Simulation summary

YCaPS (space group P4/mmm) | SevenNet-0 (machine-learned potential) | B0: 73 GPa
ZrSi4CGe4 (space group R3m), 3 GPa | DFT-LDA | D(E) averaged from about 0.2 eV below to about 0.2 eV above EF: 0.540 states/eV per atom
titanium dioxide (TiO2) (space group Fd-3m) | MS2 | me*: 1.01 m_e [expt.: TiO2 (anatase, I41/amd): electron mass 1 m_e (approximate)]
Ge (space group Ia-3) | WC | D(E) averaged from about 0.2 eV below to about 0.2 eV above EF: 0.207 states/eV per atom